Calculated properties

Sn₃PoSe₈ [#166], Mössbauer hyperfine parameters of 119Sn by r2SCAN+rVV10 -> Sn isomer shift relative to CaSnO₃ or SnO₂ 1.37 mm/s, Sn quadrupole splitting -0.05 mm/s, principal EFG component Vzz at the Sn site 0.55 ×10²¹ V/m², Sn-site field-gradient asymmetry parameter 0.53
SnCa₂As₂ [#127], Mössbauer hyperfine parameters of 119Sn by r2SCAN+rVV10 -> Sn isomer shift relative to CaSnO₃ or SnO₂ 2.40 mm/s, Sn quadrupole splitting 0.70 mm/s, principal EFG component Vzz at the Sn site -8.40 ×10²¹ V/m², Sn-site field-gradient asymmetry parameter 0.00
SrMgAg4Sn2 [R-3m], 119Sn Mössbauer spectrum by r²SCAN -> Sn isomer shift relative to CaSnO₃ or SnO₂ 1.93 mm/s, Sn quadrupole splitting -0.41 mm/s, principal EFG component Vzz at the Sn site 4.99 ×10²¹ V/m², Sn-site field-gradient asymmetry parameter 0.00
Sr3Zn4Sn2 [C2/m], 119Sn Mössbauer spectrum by r²SCAN -> Sn isomer shift relative to CaSnO₃ or SnO₂ 1.85 mm/s, Sn quadrupole splitting -0.20 mm/s, principal EFG component Vzz at the Sn site 2.36 ×10²¹ V/m², Sn-site field-gradient asymmetry parameter 0.22